orthorhombic Ti3Co5 in Cmmm, No. 65, Mo_Ti defect (8-fold site), 1 out of 12 by PBEsol -> energy of substitution 1.30 eV
trigonal ordered AlP0.25As0.75 in P3m1, No. 156, Se_As defect (site 2 of 3), 1 out of 12 by SevenNet-0 (machine-learned potential) -> energy of substitution -0.41 eV